Relaxed structures from a DFT study of B on Ga's site at the Ga core of the 30° Shockley partial in GaAs (F-43m)

They can include metastable forms and reference structures, such as a clean host or a free molecule. Learned potentials proposed many of the starting structures, and made any amorphous part.

The defect in the dipole's cell (As288BGa287, charge +2), relaxed in r2SCAN:
576
Lattice="21.4436 -19.6645 0.9696 20.3312 19.6645 -0.8532 0 0 16.0337" pbc="T T T"
As 12.493 9.401 -0.359
Ga 28.736 10.188 -0.266
As 17.196 6.133 -0.181
Ga 26.451 6.949 -0.206
As 19.486 9.396 -0.165
As 26.427 9.392 -0.206
Ga 14.826 10.211 -0.235
Ga 21.802 10.209 -0.159
As 14.85 12.678 -0.213
Ga 24.113 13.477 -0.153
As 21.941 2.856 -0.053
Ga 17.265 3.681 -0.113
Ga 24.249 3.677 -0.073
As 24.154 6.125 -0.144
Ga 19.514 6.943 -0.148
As 21.802 12.663 -0.127
Ga 17.183 13.487 -0.139
As 17.241 15.948 -0.056
As 24.134 15.93 -0.081
Ga 19.577 16.778 -0.027
As 12.972 -0.462 0.144
As 19.745 -0.411 0.078
Ga 15.218 0.41 0.058
Ga 22.049 0.405 0.067
Ga 26.873 -2.866 0.249
Ga 12.99 -2.922 0.289
As 29.292 -6.945 0.406
As 31.63 -3.602 0.395
Ga 10.731 -6.311 0.47
Ga 31.619 -6.096 0.499
As 10.759 -3.903 0.476
As 8.401 -7.036 0.605
Ga 6.1 -2.908 0.717
Ga 33.978 -2.861 0.815
As 6.135 -0.434 0.856
Ga 3.897 0.438 0.961
As 34.235 -0.374 1.149
As 41.202 -0.421 1.097
Ga 38.916 0.425 1.153
As 4.215 2.88 1.198
Ga 6.58 3.679 1.264
As 6.635 6.137 1.369
Ga 34.471 3.806 1.519
As 34.534 6.225 1.523
Ga 8.981 6.918 1.559
Ga 11.326 10.238 1.62
Ga 32.192 0.749 1.687
As 11.429 2.804 1.683
As 13.689 6.126 1.723
Ga 29.928 6.924 1.714
As 29.911 9.376 1.722
As 9.581 -0.627 1.763
Ga 13.746 3.669 1.8
As 27.618 6.153 1.793
Ga 16.016 6.943 1.807
As 15.998 9.402 1.782
As 22.959 9.392 1.842
Ga 18.323 10.213 1.835
Ga 25.267 10.204 1.806
As 25.262 12.653 1.833
As 18.442 2.857 1.916
As 25.439 2.866 1.944
As 32.102 3.145 1.911
Ga 20.753 3.674 1.928
Ga 27.73 3.716 1.867
As 20.68 6.125 1.865
Ga 22.989 6.941 1.857
As 18.336 12.671 1.867
Ga 20.657 13.487 1.887
Ga 25.56 0.419 2.045
As 20.705 15.943 1.968
Ga 23.023 16.773 1.952
As 16.285 -0.418 2.117
As 23.257 -0.411 2.071
As 30.143 -0.405 2.062
Ga 11.766 0.39 2.076
Ga 18.583 0.409 2.076
As 18.728 -16.779 2.192
Ga 21.048 -15.95 2.165
As 21.109 -13.496 2.245
As 21.06 -3.678 2.198
Ga 16.413 -2.87 2.219
Ga 23.373 -2.862 2.204
Ga 16.518 -12.65 2.301
Ga 23.432 -12.681 2.258
As 16.506 -10.209 2.33
As 23.454 -10.223 2.289
Ga 18.819 -9.395 2.289
Ga 25.78 -9.413 2.336
As 25.776 -6.951 2.312
As 18.797 -6.946 2.274
Ga 21.111 -6.13 2.261
As 14.12 -3.709 2.308
As 28.073 -3.671 2.298
Ga 14.158 -6.162 2.352
Ga 28.102 -6.14 2.386
Ga 9.557 -3.015 2.406
Ga 30.406 -2.867 2.354
As 30.447 -10.267 2.488
Ga 11.875 -9.448 2.467
As 11.863 -7.007 2.495
As 32.787 -6.945 2.541
Ga 7.237 -6.211 2.614
Ga 35.124 -6.153 2.747
As 7.252 -3.766 2.667
Ga 7.49 0.407 2.743
As 35.167 -3.677 2.824
Ga 37.526 -2.887 2.92
As 2.822 -0.427 2.97
Ga 0.54 0.423 3.027
As 37.708 -0.42 3.125
Ga 35.45 0.48 3.184
As 7.795 2.821 3.258
As 35.625 2.922 3.446
Ga 10.171 3.578 3.61
As 10.163 6.064 3.596
Ga 33.338 6.925 3.555
B 31.038 3.819 3.708
As 31.057 5.952 3.68
Ga 12.492 6.921 3.702
As 12.493 9.399 3.652
Ga 28.74 10.212 3.718
As 14.932 2.851 3.848
As 29.068 3.018 3.837
As 17.19 6.125 3.827
Ga 26.456 6.957 3.805
As 19.487 9.395 3.842
As 26.431 9.403 3.799
Ga 14.822 10.219 3.772
Ga 21.804 10.212 3.85
As 14.84 12.688 3.794
As 21.931 2.855 3.941
Ga 17.258 3.671 3.898
Ga 24.229 3.679 3.918
As 24.157 6.129 3.859
Ga 19.51 6.94 3.86
As 21.814 12.668 3.879
Ga 17.174 13.49 3.869
Ga 24.129 13.486 3.854
As 24.178 15.944 3.924
Ga 29.01 0.543 4.032
As 17.222 15.951 3.953
Ga 19.555 16.777 3.981
As 19.777 -0.419 4.07
As 26.737 -0.368 4.083
Ga 15.062 0.407 4.09
Ga 22.07 0.406 4.053
As 22.178 -16.782 4.165
Ga 24.512 -15.955 4.179
Ga 17.611 -15.934 4.215
As 17.581 -3.697 4.219
As 24.567 -3.663 4.23
Ga 19.883 -2.871 4.19
As 12.737 -0.44 4.199
As 17.647 -13.484 4.291
As 24.582 -13.501 4.266
Ga 19.963 -12.668 4.258
Ga 26.916 -12.693 4.332
As 19.974 -10.213 4.289
Ga 15.33 -9.439 4.347
Ga 22.294 -9.398 4.29
As 15.32 -6.985 4.338
As 22.282 -6.941 4.273
Ga 17.627 -6.151 4.279
Ga 24.605 -6.127 4.301
Ga 12.943 -2.888 4.299
Ga 26.892 -2.837 4.27
As 13.021 -10.293 4.433
As 26.948 -10.231 4.354
As 29.291 -6.948 4.419
As 31.636 -3.621 4.433
Ga 29.281 -9.426 4.466
Ga 10.673 -6.146 4.485
Ga 31.621 -6.113 4.517
As 10.639 -3.668 4.498
As 8.389 -7.006 4.602
Ga 6.17 -2.91 4.719
Ga 33.986 -2.87 4.831
As 6.41 -0.446 4.814
Ga 4.083 0.412 4.933
As 41.119 -0.421 5.108
As 34.238 -0.39 5.161
Ga 38.832 0.43 5.171
As 4.244 2.868 5.197
Ga 6.595 3.669 5.258
As 32.09 3.157 5.438
Ga 34.472 3.798 5.444
As 6.645 6.131 5.365
Ga 32.163 0.739 5.548
As 34.534 6.22 5.542
Ga 8.986 6.918 5.561
Ga 11.327 10.237 5.631
As 11.388 2.779 5.715
As 13.678 6.109 5.736
Ga 29.92 6.932 5.671
As 29.907 9.382 5.684
Ga 13.727 3.645 5.818
Ga 27.719 3.72 5.826
As 27.612 6.156 5.807
Ga 16.008 6.935 5.814
As 15.994 9.397 5.786
As 22.958 9.389 5.85
Ga 18.321 10.209 5.841
Ga 25.265 10.199 5.814
As 25.256 12.646 5.846
As 18.448 2.857 5.92
As 25.424 2.867 5.907
Ga 20.757 3.673 5.932
As 20.682 6.124 5.871
Ga 22.99 6.939 5.862
As 18.337 12.668 5.868
Ga 20.659 13.487 5.889
Ga 23.028 16.78 5.943
Ga 18.601 0.408 6.047
As 20.709 15.945 5.962
As 16.31 -0.423 6.063
As 23.219 -0.415 6.078
As 30.141 -0.395 6.084
Ga 25.507 0.419 6.055
As 18.706 -16.779 6.211
Ga 21.032 -15.949 6.18
As 21.052 -3.681 6.208
Ga 16.415 -2.875 6.21
Ga 23.363 -2.866 6.211
As 21.1 -13.496 6.256
Ga 16.514 -12.65 6.312
Ga 23.424 -12.677 6.268
As 16.503 -10.209 6.344
As 23.451 -10.221 6.298
Ga 18.816 -9.397 6.298
Ga 25.778 -9.412 6.346
As 25.775 -6.95 6.322
As 18.793 -6.947 6.287
Ga 14.162 -6.167 6.342
Ga 21.106 -6.134 6.27
As 14.123 -3.715 6.283
As 28.072 -3.668 6.315
Ga 11.628 0.377 6.273
Ga 11.874 -9.454 6.432
As 11.866 -7.014 6.431
Ga 28.102 -6.139 6.398
Ga 30.406 -2.862 6.384
As 30.449 -10.269 6.495
As 32.787 -6.948 6.558
Ga 7.231 -6.224 6.63
Ga 9.524 -3.015 6.623
As 7.227 -3.784 6.712
Ga 35.121 -6.146 6.761
As 35.156 -3.673 6.852
Ga 37.512 -2.878 6.934
As 2.851 -0.418 6.904
Ga 7.348 0.429 6.943
Ga 0.56 0.423 6.974
As 37.647 -0.411 7.155
As 9.515 -0.621 7.253
Ga 35.358 0.471 7.291
As 7.756 2.848 7.286
As 35.532 2.921 7.444
Ga 10.15 3.595 7.633
As 10.154 6.075 7.608
Ga 33.373 7.014 7.572
Ga 31.046 3.785 7.662
As 31.066 6.213 7.688
Ga 12.489 6.923 7.711
As 12.493 9.399 7.661
Ga 28.735 10.188 7.71
As 17.197 6.133 7.834
Ga 26.449 6.947 7.824
As 19.486 9.396 7.85
As 26.427 9.391 7.807
Ga 14.825 10.215 7.777
As 14.848 12.681 7.797
As 14.955 2.848 7.855
As 21.937 2.855 7.944
As 28.8 2.9 7.861
Ga 17.267 3.681 7.902
Ga 24.244 3.676 7.917
As 24.152 6.124 7.868
Ga 19.515 6.943 7.867
Ga 21.802 10.209 7.858
As 21.802 12.663 7.888
Ga 17.182 13.489 7.873
Ga 24.113 13.477 7.862
As 17.239 15.948 7.949
As 24.133 15.93 7.934
Ga 28.916 0.464 8.039
Ga 19.572 16.781 7.982
As 19.74 -0.413 8.085
As 26.657 -0.42 8.071
Ga 15.22 0.41 8.073
Ga 22.042 0.404 8.068
As 22.183 -16.784 8.163
Ga 24.518 -15.959 8.177
Ga 17.542 -15.945 8.217
As 17.569 -3.682 8.229
As 24.538 -3.69 8.237
Ga 19.874 -2.864 8.198
As 12.973 -0.462 8.16
As 17.631 -13.494 8.303
As 24.584 -13.504 8.265
Ga 19.949 -12.679 8.269
Ga 26.921 -12.704 8.334
As 19.966 -10.225 8.297
Ga 22.284 -9.411 8.299
As 15.317 -6.954 8.35
As 22.271 -6.956 8.281
Ga 17.625 -6.134 8.289
Ga 24.59 -6.146 8.31
Ga 12.992 -2.923 8.303
Ga 26.852 -2.87 8.281
As 13.03 -10.209 8.444
As 26.948 -10.238 8.36
Ga 15.341 -9.402 8.358
As 29.29 -6.95 8.429
Ga 29.281 -9.427 8.473
Ga 10.732 -6.312 8.481
Ga 31.618 -6.099 8.527
As 10.76 -3.903 8.489
As 31.645 -3.611 8.451
As 8.401 -7.036 8.599
Ga 6.099 -2.909 8.731
Ga 33.999 -2.813 8.867
As 6.134 -0.435 8.869
Ga 3.895 0.437 8.972
As 41.187 -0.418 9.091
Ga 38.895 0.422 9.145
As 4.212 2.879 9.215
As 34.133 -0.364 9.258
Ga 6.578 3.678 9.282
As 6.634 6.136 9.386
Ga 34.47 3.768 9.517
As 34.526 6.202 9.549
Ga 8.98 6.917 9.576
Ga 11.326 10.238 9.64
As 11.431 2.804 9.701
As 32.177 3.002 9.664
As 13.691 6.125 9.741
Ga 29.899 7.008 9.708
As 29.895 9.439 9.713
As 9.582 -0.628 9.779
Ga 13.749 3.669 9.818
As 27.617 6.145 9.819
Ga 16.018 6.944 9.822
As 15.999 9.403 9.796
Ga 25.27 10.205 9.822
As 25.263 12.653 9.848
As 18.447 2.858 9.93
As 25.382 2.857 9.941
Ga 20.761 3.673 9.94
Ga 27.665 3.697 9.893
As 20.682 6.124 9.881
Ga 22.991 6.938 9.874
As 22.962 9.39 9.858
Ga 18.324 10.214 9.851
As 18.335 12.672 9.88
Ga 20.657 13.488 9.902
As 30.037 -0.416 10.026
As 20.702 15.945 9.979
Ga 23.02 16.774 9.965
As 16.29 -0.414 10.133
As 23.213 -0.423 10.085
Ga 11.768 0.39 10.093
Ga 18.59 0.41 10.092
Ga 25.5 0.407 10.066
As 18.693 -16.781 10.197
Ga 21.02 -15.955 10.174
As 21.045 -3.686 10.213
Ga 16.417 -2.866 10.235
Ga 23.354 -2.874 10.221
As 21.1 -13.502 10.261
Ga 16.5 -12.657 10.324
Ga 23.424 -12.688 10.274
As 16.504 -10.212 10.348
As 23.446 -10.232 10.305
Ga 18.814 -9.4 10.305
As 18.792 -6.95 10.29
As 25.764 -6.965 10.329
Ga 21.103 -6.138 10.277
As 14.123 -3.702 10.323
As 28.046 -3.691 10.32
Ga 25.772 -9.423 10.352
Ga 14.161 -6.154 10.367
Ga 28.087 -6.151 10.405
Ga 9.558 -3.017 10.42
Ga 30.359 -2.838 10.364
Ga 32.16 0.67 10.388
As 30.447 -10.269 10.505
Ga 11.879 -9.432 10.482
As 11.865 -6.994 10.51
As 32.792 -6.947 10.562
Ga 7.24 -6.218 10.621
As 7.253 -3.771 10.678
Ga 35.131 -6.158 10.764
As 35.189 -3.696 10.842
Ga 7.487 0.404 10.759
Ga 37.543 -2.89 10.936
As 2.817 -0.425 10.978
Ga 0.534 0.423 11.028
As 37.775 -0.434 11.138
Ga 35.502 0.381 11.214
As 7.793 2.818 11.274
As 35.603 2.864 11.461
Ga 10.17 3.577 11.627
As 10.163 6.063 11.613
Ga 33.38 7.005 11.573
Ga 31.074 3.847 11.718
As 31.057 6.259 11.701
Ga 12.492 6.92 11.719
As 12.494 9.397 11.669
Ga 28.735 10.226 11.739
As 17.192 6.126 11.844
Ga 26.458 6.957 11.827
As 26.432 9.404 11.818
Ga 14.825 10.213 11.789
As 14.845 12.679 11.811
As 14.938 2.852 11.866
As 28.841 2.861 11.872
Ga 17.266 3.671 11.916
Ga 24.221 3.677 11.941
As 24.159 6.128 11.879
Ga 19.512 6.94 11.878
As 19.489 9.396 11.858
Ga 21.807 10.211 11.867
As 21.814 12.669 11.895
Ga 17.177 13.485 11.888
Ga 24.129 13.487 11.87
As 24.176 15.945 11.94
Ga 28.909 0.386 12.044
As 21.925 2.854 11.963
As 17.231 15.943 11.972
Ga 19.56 16.775 11.999
As 19.776 -0.416 12.094
As 26.633 -0.427 12.101
Ga 15.067 0.408 12.108
Ga 22.069 0.405 12.084
As 22.161 -16.781 12.175
Ga 17.568 -15.952 12.233
Ga 24.5 -15.957 12.192
As 17.584 -3.687 12.237
As 24.53 -3.697 12.247
Ga 19.885 -2.867 12.21
As 12.74 -0.437 12.215
As 17.638 -13.498 12.307
As 24.579 -13.502 12.282
Ga 19.951 -12.678 12.274
Ga 26.914 -12.694 12.348
As 19.966 -10.224 12.306
Ga 22.284 -9.412 12.306
As 22.266 -6.957 12.291
Ga 24.585 -6.151 12.318
Ga 17.637 -6.137 12.297
Ga 12.945 -2.885 12.316
Ga 26.841 -2.874 12.285
As 26.947 -10.231 12.37
Ga 15.354 -9.403 12.364
As 15.332 -6.958 12.356
As 29.296 -6.945 12.432
As 31.656 -3.592 12.428
As 13.053 -10.231 12.451
Ga 29.282 -9.421 12.481
Ga 10.674 -6.139 12.502
Ga 31.623 -6.082 12.524
As 10.64 -3.662 12.515
As 8.387 -6.995 12.62
Ga 6.17 -2.917 12.735
Ga 34.036 -2.855 12.847
As 6.404 -0.45 12.83
Ga 4.076 0.41 12.947
Ga 32.258 0.667 12.888
As 41.152 -0.424 13.126
As 34.379 -0.432 13.239
Ga 38.877 0.426 13.182
As 4.239 2.868 13.21
Ga 6.592 3.669 13.273
As 6.644 6.131 13.382
Ga 34.506 3.774 13.487
As 34.54 6.207 13.551
Ga 8.985 6.919 13.577
Ga 11.326 10.242 13.644
As 11.388 2.78 13.732
As 32.23 2.983 13.693
Ga 29.9 7.008 13.723
As 29.896 9.439 13.733
Ga 13.728 3.644 13.835
As 13.678 6.108 13.753
As 27.619 6.144 13.823
Ga 16.009 6.934 13.832
As 15.995 9.395 13.805
Ga 25.268 10.202 13.833
As 18.452 2.859 13.943
Ga 27.673 3.695 13.851
As 20.683 6.125 13.89
Ga 22.992 6.938 13.881
As 22.96 9.389 13.869
Ga 18.322 10.208 13.859
As 25.256 12.648 13.865
As 18.338 12.667 13.889
Ga 20.66 13.487 13.907
As 30.263 -0.351 14.005
As 25.389 2.857 13.953
Ga 20.763 3.674 13.959
As 20.71 15.944 13.982
Ga 23.029 16.779 13.963
As 16.312 -0.42 14.084
As 23.217 -0.42 14.117
Ga 18.604 0.41 14.071
Ga 25.508 0.407 14.095
As 18.695 -16.779 14.228
Ga 21.021 -15.951 14.196
As 21.048 -3.684 14.229
Ga 16.418 -2.871 14.23
Ga 23.358 -2.872 14.233
As 21.1 -13.497 14.271
Ga 16.51 -12.652 14.325
Ga 23.423 -12.678 14.285
As 23.45 -10.222 14.314
Ga 18.819 -9.397 14.316
As 25.775 -6.953 14.336
As 18.793 -6.947 14.305
Ga 21.105 -6.136 14.29
As 14.125 -3.707 14.302
As 28.074 -3.668 14.315
Ga 30.39 -2.793 14.34
Ga 11.629 0.379 14.29
As 16.509 -10.207 14.36
Ga 25.777 -9.413 14.362
Ga 14.166 -6.157 14.361
Ga 28.102 -6.134 14.406
As 30.449 -10.268 14.51
Ga 11.879 -9.435 14.453
As 11.868 -6.999 14.452
As 32.788 -6.942 14.565
Ga 9.524 -3.014 14.641
Ga 7.233 -6.229 14.658
As 7.227 -3.787 14.732
Ga 35.129 -6.162 14.781
As 35.179 -3.696 14.865
As 2.856 -0.418 14.928
Ga 37.531 -2.883 14.955
Ga 0.566 0.423 15.002
Ga 7.346 0.426 14.959
As 37.74 -0.421 15.185
Ga 35.483 0.476 15.23
As 9.515 -0.621 15.27
As 7.755 2.846 15.301
As 35.568 2.921 15.498
Ga 10.148 3.595 15.648
As 10.154 6.075 15.623
Ga 33.381 7.018 15.568
Ga 31.082 3.769 15.742
As 31.081 6.202 15.699
Ga 12.488 6.924 15.727
As 14.953 2.849 15.873
As 28.829 2.896 15.872
Ga 29.028 0.459 15.97
As 26.74 -0.412 16.093
As 22.185 -16.782 16.177
Ga 24.52 -15.958 16.192
As 17.571 -3.681 16.249
Ga 19.877 -2.862 16.219
Ga 17.565 -15.939 16.26
As 17.642 -13.489 16.316
As 24.586 -13.503 16.282
Ga 19.958 -12.673 16.285
As 19.972 -10.219 16.316
Ga 22.29 -9.405 16.317
As 22.278 -6.95 16.299
Ga 17.627 -6.133 16.307
Ga 24.599 -6.139 16.324
As 24.554 -3.682 16.255
Ga 26.922 -12.702 16.35
As 26.95 -10.235 16.377
Ga 15.344 -9.4 16.371
As 15.319 -6.952 16.367
As 13.033 -10.206 16.458
Ga 29.283 -9.424 16.488
